gas-phase reaction SbMe2(NiPr2) → SbMe2 + NiPr2 by a collision-limit estimate on CCSD(T)//PBE0-D3(BJ) (remark: not checked against measurements) -> log10 of an upper bound on the high-pressure rate constant in s⁻¹ at 200 °C -4.3, log10 of an upper bound on the high-pressure rate constant in s⁻¹ at 300 °C -0.1, log10 of an upper bound on the high-pressure rate constant in s⁻¹ at 400 °C 2.8
reaction of adsorbed RuF5 with adsorbed H to form adsorbed RuF4 and adsorbed HF on the Al-terminated (100) facet of RuAl by r²SCAN+rVV10//rev-vdW-DF2 (remark: this method puts whole depositions too far uphill) -> Δ$_r$E for separately adsorbed species 0.00 eV
gas-phase ion-pair formation e⁻ + Ru(acac)(CO)2 → Ru(CO)2⁺ + acac⁻ + e⁻, acac: acetylacetonato by ωB97M-V//ωB97X-D3(BJ) (remark: not checked against measurements) -> thermochemical threshold E$_{th}$(0 K) 8.90 eV
gas-phase Br-loss channel [SF$_5$Br]⁺ → [SF$_5$]⁺ + Br by ωB97M-V//ωB97X-D3(BJ) (remark: not checked against measurements) -> dissociation energy D_0 0.46 eV
amorphous SiO$_2$ with 4.1 OH/nm², reaction OH* + MeSH → SMe* + H2O (MeSH = methanethiol), supercell area of 1.45 nm² by rev-vdW-DF2//r²SCAN+rVV10 (remark: not checked against measurements; one patch of a glass that a learned potential made; the reference surface relaxed to a lower form; the slab has a lower form) -> ΔE, separated reactants → adsorbed products 0.31 eV, reaction energy from the separated reactants to the separated products 0.68 eV, gaseous product desorption energy 0.37 eV
TaSi$_2$ [P6$_2$22], vacancy-mediated migration of Pt, substitutional on the Si site, paired with V_Si by DFT (r2SCAN) (remark: not checked against measurements) -> solute–vacancy binding energy (positive = attractive) 0.14 eV
gas-phase reaction BMe3(NH2Me) → BMe3 + MeNH2 by a collision-limit estimate on r²SCAN-D4//PBE0-D3(BJ) (remark: not checked against measurements) -> log10 of an upper bound on the high-pressure rate constant in s⁻¹ at 200 °C 11.4, log10 of an upper bound on the high-pressure rate constant in s⁻¹ at 300 °C 12.7
hydroxylated monoclinic HfO2(-111), with 2.3 terminal OH and 2.3 bridging OH per nm², band of the O-H stretch of hydrogen-bonded OH bonded to two Hf (the lower in wavenumber of 2 such; one mode per cell) at the reacting site after the step O-H* + HfI4 → O-HfI3* + HI, 1.3 nm² cell by DFT (PBEsol) (remark: the product may have lower forms) -> average interatomic distance in the bonds that stretch 1.040 Å
P21/c-phase Hf$_{0.5}$Zr$_{0.5}$O$_2$ with 12.5% of cation sites Y, 6.25% of cation sites Ge and 3.12% of O sites vacant to compensate charge, zero external stress, random alloy modelled by one Hf$_{13}$Zr$_{13}$Y$_4$Ge$_2$O$_{62}$ SQS by DFT (LDA) (remark: not checked against measurements) -> mean optical dielectric constant 4.94
AlNi [Pm$\bar{3}$m], vacancy-mediated migration of Ge, Ni-site species + V_Ni pair, chemical-potential range cut off by elemental precipitation or spontaneous vacancies, stability against other compounds not imposed by DFT (r2SCAN) (remark: this method missed its lab check; an upper bound; diffusion in real samples may be far faster) -> Q with thermal equilibrium vacancies (Ni-rich limit) 3.64 eV, Q with thermal equilibrium vacancies (Al-rich limit) 2.58 eV
MoF$_6$ on bare, buckled-dimer Si$_{0.5}$Ge$_{0.5}$(100) with p(2×2) periodicity, associative (non-dissociative) adsorption at 0.82 nm⁻² by rev-vdW-DF2//r²SCAN+rVV10 (remark: the same calculation in r2SCAN+rVV10 missed its lab check; partly dissociated, with a bond stretched by over 18%; the gap nearly closes, so it's sensitive to the cell and method; one random arrangement of the alloy) -> E$_{ads}$ (negative for stable adsorption) -1.83 eV
atomic Cl adsorbed on Si(111), with one F on each top Si atom, coverage 0.87 per nm² by HSE06-D3//r²SCAN+rVV10 (remark: not checked against measurements; an idealized termination; a bond of the surface opens) -> E$_{ads}$ (negative for stable adsorption) -1.57 eV, adsorption energy per half Cl$_2$ molecule consumed, free Cl$_2$ as reference -0.26 eV